DFT results

compound, system, method, remark, thermochemical threshold Eth(0 K) [eV]
gas-phase dissociative ionization e⁻ + Ge(dmamp) → Ge⁺ + dmamp + 2 e⁻, dmamp: 1-dimethylamino-2-methyl-2-propoxo, r2SCAN-D4//ωB97X-D3(BJ), not checked against measurements, 12.03
MoHCl₃ + H⁻ channel of DEA to gaseous MoH₂Cl₃, -, B2GP-PLYP-D3(BJ)//ωB97X-D3(BJ), not checked against measurements, 1.35
the gas-phase dissociative electron attachment e⁻ + MoO2(NMe2)2 → MoO(NMe2)2 + O⁻, -, r2SCAN-D4//ωB97X-D3(BJ), not checked against measurements, 5.57
gas-phase dissociative ionization e⁻ + HfCl3(OMe) → HfCl2(OMe)⁺ + Cl + 2 e⁻, -, CCSD(T)//ωB97X-D3(BJ), not checked against measurements, 12.41
the gas-phase dissociative ionization e⁻ + Ga(CF3) → Ga + CF3⁺ + 2 e⁻, -, CCSD(T)//ωB97X-D3(BJ), not checked against measurements, 11.84
ionizing electron–MoBr(CO)₄ collision producing MoBr(CO)₃ + CO⁺ + 2e in the gas phase, -, r2SCAN-D4//ωB97X-D3(BJ), not checked against measurements, 15.04
the gas-phase dissociative ionization e⁻ + InH2(tBu) → InH2 + tBu⁺ + 2 e⁻, -, B2GP-PLYP-D3(BJ)//ωB97X-D3(BJ), not checked against measurements, 8.95
the gas-phase ion-pair formation e⁻ + SeOCl → SeCl⁺ + O⁻ + e⁻, -, r2SCAN-D4//ωB97X-D3(BJ), not checked against measurements, 11.96
reaction MoCl₅(AsH₃)(g) + e⁻ → MoCl₄(AsH₃)⁺(g) + Cl⁻(g) + e⁻, -, r2SCAN-D4//ωB97X-D3(BJ), not checked against measurements, 6.62
"dissociative electron ionisation of an isolated GeOF molecule into GeF⁺, atomic oxygen and 2 outgoing electrons", -, CCSD(T)//ωB97X-D3(BJ), not checked against measurements, 11.53
the gas-phase dissociative ionization e⁻ + SnMe3(dmae) → SnMe2(dmae) + CH3⁺ + 2 e⁻, dmae: 2-dimethylaminoethoxo, PBE0-D3(BJ)//ωB97X-D3(BJ), not checked against measurements, 12.67
gas-phase dissociative ionization e⁻ + Ir(acac)(chd) → Ir(chd)⁺ + acac + 2 e⁻, "acac: acetylacetonato, chd: 1,3-cyclohexadiene", ωB97M-V//ωB97X-D3(BJ), not checked against measurements, 11.20
"dissociative attachment of a free electron to RhCl₂ (gas phase, products RhCl⁻ and Cl)", -, B2GP-PLYP-D3(BJ)//ωB97X-D3(BJ), not checked against measurements, 1.58
TaF₃ + O⁻ channel of DEA to gaseous TaOF₃, -, PBE0-D3(BJ)//ωB97X-D3(BJ), not checked against measurements, 6.53
gas-phase dissociative electron attachment e⁻ + Ir(acac)(CO) → Ir(CO) + acac⁻, acac: acetylacetonato, r2SCAN-D4//ωB97X-D3(BJ), not checked against measurements, 1.02
gas-phase ion-pair formation e⁻ + HfCl3(OPh) → HfCl3⁺ + OPh⁻ + e⁻, -, r2SCAN-D4//ωB97X-D3(BJ), not checked against measurements, 10.07
gas-phase dissociative ionization e⁻ + GeMe3(NEt2) → GeMe3⁺ + NEt2 + 2 e⁻, -, ωB97M-V//ωB97X-D3(BJ), not checked against measurements, 9.41
"dissociative electron ionisation of an isolated CO(OH)₂ molecule into C(OH)₂⁺, atomic oxygen and 2 outgoing electrons", parent molecule: carbonic acid, B2GP-PLYP-D3(BJ)//ωB97X-D3(BJ), this method's mean absolute error is over its lab check's limit, 15.59
gas-phase ion-pair formation e⁻ + MoO2Cl(OiPr) → MoO2Cl⁻ + OiPr⁺ (rearranged) + e⁻, -, B2GP-PLYP-D3(BJ)//ωB97X-D3(BJ), not checked against measurements; a ground state's spin is unsure, 7.85
"NH₂⁻ formation from gaseous BF(NH₂)₂ by electron-induced ion-pair dissociation, leaving BF(NH₂)⁺", -, CCSD(T)//ωB97X-D3(BJ), not checked against measurements, 12.02
the gas-phase ion-pair formation e⁻ + GaHI2 → GaHI⁺ + I⁻ + e⁻, -, r2SCAN-D4//ωB97X-D3(BJ), not checked against measurements, 7.30
gas-phase dissociative electron attachment e⁻ + THF → C4H7O⁻ (SMILES [CH]1CCCO1) + H, parent molecule: tetrahydrofuran, B2GP-PLYP-D3(BJ)//ωB97X-D3(BJ), not checked against measurements, 4.09
the gas-phase dissociative ionization e⁻ + Sn(OH)3 → Sn(OH)2 + OH⁺ + 2 e⁻, -, ωB97M-V//ωB97X-D3(BJ), not checked against measurements, 14.74
the gas-phase ion-pair formation e⁻ + MnCl(CO)4 → Mn(CO)4⁺ + Cl⁻ + e⁻, -, B2GP-PLYP-D3(BJ)//ωB97X-D3(BJ), not checked against measurements; a ground state's spin is unsure, 8.18
gas-phase DEA pathway of RuH(PF₃)₂ with RuH(PF₃)⁻ as the ionic fragment and PF₃ as the neutral fragment, -, PBE0-D3(BJ)//ωB97X-D3(BJ), not checked against measurements, 0.54
gas-phase dissociative electron attachment e⁻ + HfMe(NMe2)2 → HfMe(NMe2)⁻ + NMe2, -, PBE0-D3(BJ)//ωB97X-D3(BJ), not checked against measurements, 3.64
the gas-phase ion-pair formation e⁻ + Mo(PF3)5 → Mo(PF3)4⁺ + PF3⁻ + e⁻, -, B2GP-PLYP-D3(BJ)//ωB97X-D3(BJ), not checked against measurements, 10.62
reaction YCl₃(NH₃)(g) + e⁻ → YCl₂(NH₃)⁺(g) + Cl⁻(g) + e⁻, -, ωB97M-V//ωB97X-D3(BJ), not checked against measurements, 7.69
gas-phase dissociative ionization e⁻ + EtCHO → CH2CH2CHO + H⁺ + 2 e⁻, parent molecule: propanal, CCSD(T)//ωB97X-D3(BJ), -, 17.92
gas-phase ion-pair formation e⁻ + SnF4(PMe3) → SnF3(PMe3)⁺ (as loosely held pieces) + F⁻ + e⁻, -, B2GP-PLYP-D3(BJ)//ωB97X-D3(BJ), not checked against measurements, 6.38
gas-phase ion-pair formation e⁻ + MoCl2(NCMe)2 → MoCl(NCMe)2⁺ + Cl⁻ + e⁻, NCMe: acetonitrile, r2SCAN-D4//ωB97X-D3(BJ), not checked against measurements, 6.10
the gas-phase ion-pair formation e⁻ + HfCp(NMe2)2 → Hf(NMe2)2⁺ + Cp⁻ + e⁻, -, r2SCAN-D4//ωB97X-D3(BJ), not checked against measurements, 8.14